Calculations on cleavage of hydrogen from surface-bound CH3CHCHC(CH3)O, with CH3CCHC(CH3)O and H both staying adsorbed, on Ni2Al3(10-11) terminated by aluminum with harmonic transition-state theory on r2SCAN+rVV10//rev-vdW-DF2 (remark: the same calculation in rev-vdW-DF2 missed its lab check on barriers) yield a log10 k_fwd (s⁻¹) at 200 °C of -2.7, a log10 k_fwd (s⁻¹) at 300 °C of 0.0, a log10 k_fwd (s⁻¹) at 400 °C of 1.9, a log10 k_b (s⁻¹ per site, unit coverages) at 300 °C of 2.3 and a log10 of the reactive uptake coefficient per gas-surface collision at T = 300 °C of 0.0.
Calculations on the etch step (*N)2(*NH)SiF + HF(g) + NH3(g) → (*N)(*NH)SiF2 + *NH + NH3(g) (HF breaking the Si-N back bond (to *N), with NH3 as the proton's relay) on amorphous Si3N4 functionalized with NH2 (4.3/nm²) and NH (4.3/nm²) (cleavage of the 1.78 Å bond of the Si initially coordinated by F at 1.61 Å and N at 1.70, 1.78 and 1.82 Å, cell area 1.16 nm²) with rev-vdW-DF2//r2SCAN+rVV10 (remark: not checked against measurements; one patch of a glass that a learned potential made; one site of one small amorphous model; the surface is metastable, as it has a lower form) yield a total adsorption energy of the two co-adsorbed reactants (negative for exothermic adsorption) of -1.47 eV and an energy of the separated products relative to the separated reactants for the best site found of -1.90 eV.
With PBEsol ΔSCF on r2SCAN+rVV10 geometries, we obtain for a surface Si atom (bonded to 6 Ni and Si, and to Ti of the adsorbate; 1.4 Å below the adsorbate-free surface's top heavy atom) beside reacted TiI4 (split into I2Ti (on Ni and Si), I (on Si) and I (on Ni)) on bare (010) surface of NiSi (space group Pnma, b < a and b < c) (0.89 nm⁻² coverage) (remark: its lab check passed, but had no case like this; the thin slab distorts; the surface is metastable, as it has a lower form; other products may be lower) a Si 2p3/2 binding energy (referenced to the Fermi level, calibrated to one measured line) of 99.68 eV and a Si 2p3/2 core-level shift with respect to the substrate line of -0.09 eV.
Calculations on Al_Y–Ca_Y in cubic Y2O3 (charge 0, spin 1/2, on the Y site with 6 O at a mean 2.28 Å and the Y site with 6 O at a mean 2.28 Å, about C1 symmetry, nucleus: Y with 6 O at 2.24 to 2.35 Å, 5.0 Å from the atom with the most spin) with HSE (remark: a lower, rearranged state exists; the isotropic part lacks core polarization) yield a smallest-magnitude principal value of the ⁸⁹Y hyperfine tensor of -0.10 MHz, an intermediate-magnitude principal component of A(⁸⁹Y) of -0.11 MHz and a largest-magnitude principal value of the ⁸⁹Y hyperfine tensor of -1.34 MHz.
With r2SCAN on HSE06 geometries, we obtain for a Mn_Mg center in MgO (charge 0, spin 5/2, about Oh symmetry, nucleus: O with 5 Mg at 2.06 to 2.11 Å and 1 Mn at 2.16 Å, 2.16 Å from the atom with the most spin, mean of 6 alike) a ¹⁷O quadrupole coupling constant of -0.33 MHz and a Voronoi atomic spin population ρ of 0.069 electrons.
With r2SCAN molecular dynamics, we obtain for the recoil ejection of AlH from the surface of surface obtained by adding 1.2 H atoms per nm² to bare Al(111) (kick along the outward normal to the group AlH as a whole, which has 9 Al-Al and 2 H-Al bonds to the surface and whose Al lies 0.86 Å below the highest atom, 0.83 nm² cell at 0 K, one trajectory after a recoil of 4.734 eV) an exit angle relative to the surface normal as the aluminum breaks free of 3 degrees, a lateral KE of the ejected Al as it comes clear of 0.00 eV, an E_k(slab) when the Al gets clear of the surface of 0.42 eV and a maximum atomic displacement in the slab as the Al atom clears the surface of 0.44 angstrom.
Calculations on the band of the Si-O stretch of OH bonded to Hf and Si (one mode per cell) at the reacting site after the step O-HfI3* + NH3 → O-HfI2(NH2)* + HI (earlier: HfI4 binds at O-H and loses I as HI) on α-cristobalite SiO2(101) surface with 4.9 single silanol groups per nm² (in-plane cell area of 1.6 nm²) with rev-vdW-DF2 (remark: not checked against measurements; the product may have lower forms) yield an out-of-plane IR intensity per cell of 64 km/mol.
With DD-RSH-CAM, we obtain for a B_Se center in ordered Mg0.5Zn0.5Se [P-4m2] (ordered alloy) a PL band width W(300 K) for hole capture by the -1 state of 0.46 eV.